First-principles data

compound & system & functional & remark & infrared intensity gained (per cell, as that of one line of the same height) [km/mol] \\
\hline
Si(100)-(2×1), with one H on each dimer atom & gain peak (mostly the symmetric C-H stretch of CH3 bonded to Al) in the infrared difference spectrum (after less before, reacting groups only, field normal to the surface, 20 cm-1 line width) of the step Si-H* + AlMe3 → Si-AlMe2* + CH4, 1.2 nm² cell & r2SCAN+rVV10 & not checked against measurements; this method's intensities are noisy on Si and Ge, and weak ones by twofold or more; the product may have lower forms & 5.4 \\
SiO2(101) (α-cristobalite, 4.9 single silanols/nm²) & gain peak (mostly the O-H stretch of hydrogen-bonded OH bonded to Si) in the infrared difference spectrum (after less before, reacting groups only, field normal to the surface, 20 cm-1 line width) of the step O-HfCl3* + N2H4 → O-HfCl2(NHNH2)* + HCl (earlier: HfCl4 binds at O-H and loses Cl as HCl), 1.6 nm² cell & r2SCAN+rVV10 & not checked against measurements; the product may have lower forms & 230 \\
hydroxylated α-Al2O3(0001), with 15.3 bridging OH per nm² & gain peak (mostly the O-H stretch of weakly hydrogen-bonded OH bonded to two Al) in the infrared difference spectrum (after less before, reacting groups only, field normal to the surface, 20 cm-1 line width) of the step O-H* + HfCl4 → O-HfCl3* + HCl, 1.4 nm² cell & r2SCAN+rVV10 & not checked against measurements; the product may have lower forms & 150 \\
hydroxylated (-111) surface of monoclinic HfO2 with 2.3 terminal OH/nm² and 2.3 bridging OH/nm² & gain peak (mostly the O-H stretch of hydrogen-bonded OH bonded to two Hf) in the infrared difference spectrum (after less before, reacting groups only, field normal to the surface, 20 cm-1 line width) of the step O-H* + O-HfCl3* → (O)2HfCl2* + HCl (earlier: HfCl4 binds at O-H and loses Cl as HCl), 1.3 nm² cell & r2SCAN+rVV10 & not checked against measurements; the product may have lower forms & 27 \\
β-Si3N4(0001) with 6.0 NH2/nm² and 6.0 NH/nm² & gain peak (mostly the C-H stretch of CH3 bonded to N) in the infrared difference spectrum (after less before, reacting groups only, field normal to the surface, 20 cm-1 line width) of the step N-H* + SiMe2(NMe2)2 → N-SiMe2(NMe2)* + HNMe2, 1.5 nm² cell & r2SCAN+rVV10 & not checked against measurements; the product may have lower forms & 100 \\